formula, space group, theory, remark, magnetization M [μB per atom]
Ga2O5Si, Pnnm, hybrid DFT (HSE06), -, 0.00
Co7Si3Sr, P4/nmm, DFT (r2SCAN), the magnetic order is undecided, 0.00
AlGaNbZn, I-4m2, DFT (r2SCAN), -, 0.00
Au2N2Zr3, R-3m, DFT (r2SCAN), -, 0.00
Br4NaY, P2/c, DFT (r2SCAN), -, 0.00
Cl12Cr2NaTl3V2, P1, DFT (r2SCAN), the magnetic order is undecided, 0.00
Mn3Os4Si, Im-3m, DFT (r2SCAN), -, 1.13
HgTiTe2, P63/mmc, DFT (r2SCAN), -, 0.00
AlBaNaSe4Zn, P4/nbm, r2SCAN+rVV10, -, 0.00
O47SSb16W8, P1, r2SCANh, -, 0.00
bismuth oxide (Bi2O3), P21/m, r2SCAN+rVV10, -, 0.00
Bi14O24W, P1, DFT (r2SCAN), -, 0.00